Si(110) with adsorbed H covering the rest of the surface, band of the Si-H stretch of SiH bonded to three Si (2 modes per cell) at the reacting site before the step Cl* + H* → HCl(g) (at two bonded surface atoms (Si-Cl and Ge-H)), 1.3 nm² cell by r2SCAN+rVV10 (remark: not checked against measurements; this method's intensities are noisy on Si and Ge, and weak ones by twofold or more) => IR intensity per cell with the field normal to the surface 15 km/mol
low-cristobalite SiO2(101) (single-silanol coverage: 4.9 nm⁻²), band of the bend of OH bonded to Si (mixed with the motion of the slab's own bonds; the lower in wavenumber of 2 such; one mode per cell) at the reacting site before the step O-SiH2I* + H2O → O-SiH2(OH)* + HI (earlier: SiH2I2 binds at O-H and loses I as HI), 1.6 nm² cell by PBEsol (remark: not checked against measurements; less sure, as it couples to atoms that were held) => IR intensity per cell with the field normal to the surface 3.4 km/mol